Simulation summary

AlS [Pnma]
functional: DFT-r2SCAN
calculated band gap: 1.92 eV